Calculated properties

compound & space group & system & theory & surface energy σ [J/m^2] \\
\hline
GaAuCa2(110) slab & P4/mmm & film thickness 10.1 Å & r²SCAN & 0.70 \\
CuAgMg(100) slab & P4/nmm & film thickness 7.6 Å & GGA-PBEsol & 1.29 \\
Ta3Mo2Fe & P4/mmm & (110) surface, 4.5 Å film & EAM (force field) & 2.16 \\
In5P2As2Sb(010) slab & Cm & film thickness 4.3 Å & GGA-PBEsol & 0.46 \\